Simulation summary

* gas-phase dissociative ionization e⁻ + Se(NEt2)(OH) → Se(NEt2) + OH⁺ + 2 e⁻: r²SCAN-D4//ωB97X-D3(BJ) (remark: not checked against measurements) 0 K thermochemical limit for the reaction 15.43 eV
* the gas-phase dissociative ionization e⁻ + BMe2(NiPr2) → BMe(NiPr2) + CH3⁺ + 2 e⁻: ωB97M-V//ωB97X-D3(BJ) (remark: not checked against measurements) 0 K thermochemical limit for the reaction 14.05 eV
* gas-phase dissociative ionization e⁻ + LaCl2(SMe) → LaCl2 + SMe⁺ (rearranged) + 2 e⁻: r²SCAN-D4//ωB97X-D3(BJ) (remark: not checked against measurements) 0 K thermochemical limit for the reaction 11.60 eV
* gas-phase ion-pair formation e⁻ + WO2(OtBu)2 → WO(OtBu)2⁺ + O⁻ + e⁻: B2GP-PLYP-D3(BJ)//ωB97X-D3(BJ) (remark: not checked against measurements) 0 K thermochemical limit for the reaction 12.45 eV
* gas-phase ion-pair formation e⁻ + BH(NMe2) → BH⁻ + NMe2⁺ (rearranged) + e⁻: CCSD(T)//ωB97X-D3(BJ) (remark: not checked against measurements) 0 K thermochemical limit for the reaction 10.18 eV
* gas-phase dissociative electron attachment e⁻ + Mn(iPr-amd)2 → Mn(iPr-amd)⁻ + iPr-amd, iPr-amd: N,N'-diisopropylacetamidinato: PBE0-D3(BJ)//ωB97X-D3(BJ) (remark: not checked against measurements) 0 K thermochemical limit for the reaction 3.77 eV
* gas-phase Cu(O₂CH)⁺ production via e⁻ + Cu(O₂CH)₂ → Cu(O₂CH)⁺ + O₂CH + 2e⁻: CCSD(T)//ωB97X-D3(BJ) (remark: not checked against measurements) 0 K thermochemical limit for the reaction 12.90 eV
* gas-phase ion-pair formation e⁻ + ScCl2(NHtBu) → ScCl2⁻ + NHtBu⁺ (rearranged) + e⁻: ωB97M-V//ωB97X-D3(BJ) (remark: not checked against measurements; unsure, as CCSD(T) disagrees) 0 K thermochemical limit for the reaction 7.47 eV
* the gas-phase dissociative electron attachment e⁻ + AsMe2Ph → AsMe2 + Ph⁻: CCSD(T)//ωB97X-D3(BJ) (remark: not checked against measurements) 0 K thermochemical limit for the reaction 2.15 eV
* gas-phase dissociative ionization e⁻ + V(tBu)Cl3 → V(tBu)Cl2 + Cl⁺ + 2 e⁻: r²SCAN-D4//ωB97X-D3(BJ) (remark: not checked against measurements) 0 K thermochemical limit for the reaction 16.80 eV
* gas-phase ion-pair formation e⁻ + Mo(CO)₅(thf) → Mo(CO)₅⁻ + THF⁺ + e⁻, thf: tetrahydrofuran: ωB97M-V//ωB97X-D3(BJ) (remark: not checked against measurements) 0 K thermochemical limit for the reaction 8.52 eV
* gas-phase dissociative ionization e⁻ + LaCp2(SH) → LaCp(SH)⁺ + Cp + 2 e⁻: r²SCAN-D4//ωB97X-D3(BJ) (remark: not checked against measurements) 0 K thermochemical limit for the reaction 9.24 eV